DFT results

Compound	Space group	Theory	Result
Ca2Ge3SiZn4	P-4m2	DFT (r2SCAN)	ρλ along the worst axis 122 ×10⁻¹⁶ Ω m²
Cr2MnV	I4/mmm	DFT (r2SCAN)	ρλ along the worst axis 32.2 ×10⁻¹⁶ Ω m²; transport spin polarization 45 %
AgAuLa	Immm	DFT (r2SCAN)	ρλ along the worst axis 19.3 ×10⁻¹⁶ Ω m²
YbAgSn	P-6m2	DFT (r2SCAN)	ρλ along the worst axis 46.9 ×10⁻¹⁶ Ω m²
Ba2Pd6PtSb	C2/m	DFT (r2SCAN)	ρλ along the worst axis 32.0 ×10⁻¹⁶ Ω m²
Al2GaY3	P-3m1	DFT (r2SCAN)	ρλ along the worst axis 23.8 ×10⁻¹⁶ Ω m²
AlMg2Rh2	P4/mbm	DFT (r2SCAN)	ρλ along the worst axis 43.2 ×10⁻¹⁶ Ω m²
AgAuBa3	P-1	DFT (r2SCAN)	ρλ along the worst axis 43.1 ×10⁻¹⁶ Ω m²
Ge2MnNiSc	I-4m2	DFT (r2SCAN)	ρλ along the worst axis 37.1 ×10⁻¹⁶ Ω m²
AlN2SnTi4	P-6m2	DFT (r2SCAN)	ρλ along the worst axis 25.1 ×10⁻¹⁶ Ω m²
Sr2YZn6	P6/mmm	DFT (r2SCAN)	ρλ along the worst axis 13.9 ×10⁻¹⁶ Ω m²
O5ScSr2Zn	Cmc21	DFT (r2SCAN)	ρλ along the worst axis 80.3 ×10⁻¹⁶ Ω m²; transport spin polarization -100 %
AgAu2Ba6N	R3	DFT (r2SCAN)	ρλ along the worst axis 81.3 ×10⁻¹⁶ Ω m²
Cu2Si	Immm	DFT (r2SCAN)	ρλ along the worst axis 14.5 ×10⁻¹⁶ Ω m²
CoRuY4	C2/c	DFT (r2SCAN)	ρλ along the worst axis 41.1 ×10⁻¹⁶ Ω m²; transport spin polarization -19 %
AuCa2CuSb2	Pm	DFT (r2SCAN)	ρλ along the worst axis 854 ×10⁻¹⁶ Ω m²
Mg2Rh5CuSi2	P4/mbm	DFT (r2SCAN)	ρλ along the worst axis 29.7 ×10⁻¹⁶ Ω m²
CuZr	Pnma	DFT (r2SCAN)	ρλ along the worst axis 28.4 ×10⁻¹⁶ Ω m²
AuCu4Pt	Immm	DFT (r2SCAN)	ρλ along the worst axis 12.1 ×10⁻¹⁶ Ω m²
Co4Fe3	R-3m	DFT (r2SCAN)	ρλ along the worst axis 9.53 ×10⁻¹⁶ Ω m²; transport spin polarization 71 %
As4Pd	P21/c	DFT (r2SCAN)	ρλ along the worst axis 24.9 ×10⁻¹⁶ Ω m²
PSe2TeY4	P2/m	r2SCAN+rVV10	ρλ along the worst axis 35.2 ×10⁻¹⁶ Ω m²
AlGe3La2	Pmm2	DFT (r2SCAN)	ρλ along the worst axis 27.1 ×10⁻¹⁶ Ω m²
NSi3Ta5	P63/mcm	DFT (r2SCAN)	ρλ along the worst axis 24.6 ×10⁻¹⁶ Ω m²
GaGe2Ru3	P4/mmm	DFT (r2SCAN)	ρλ along the worst axis 14.0 ×10⁻¹⁶ Ω m²
CoFeTi2	P4/mmm	DFT (r2SCAN)	ρλ along the worst axis 12.1 ×10⁻¹⁶ Ω m²; transport spin polarization 67 %
AsGe3Ir4Sr2	P-4m2	DFT (r2SCAN)	ρλ along the worst axis 64.5 ×10⁻¹⁶ Ω m²
Au3Ba2In	Fmmm	DFT (r2SCAN)	ρλ along the worst axis 27.5 ×10⁻¹⁶ Ω m²
HfLaPd2	P4/mmm	DFT (r2SCAN)	ρλ along the worst axis 17.7 ×10⁻¹⁶ Ω m²
Bi2In5	C2/m	r2SCAN+rVV10	ρλ along the worst axis 19.6 ×10⁻¹⁶ Ω m²
HfLaRh2	P4/mmm	DFT (r2SCAN)	ρλ along the worst axis 11.8 ×10⁻¹⁶ Ω m²
Nb6Se2Te	C2/m	r2SCAN+rVV10	ρλ along the worst axis 42.1 ×10⁻¹⁶ Ω m²